[r2SCAN+rVV10] clean W(110), reaction HBpin → B(pin)* + H* (HBpin = pinacolborane), 1.13 nm² supercell: dTS(B–H) of the bond cleaved in the reaction = 1.74 Å, minimum possible magnitude of the transition state's imaginary frequency = 617 cm-1, zero-point correction to the activation energy measured from the separated reactants = -0.15 eV
[r2SCAN+rVV10] clean TiN(100), reaction BH3 → BH2* + H* (dissociative adsorption), 1.16 nm² surface cell: TS bond length of the B–H bond that is cleaved = 3.29 Å, lower-bound estimate of the transition structure's imaginary frequency = 222 cm-1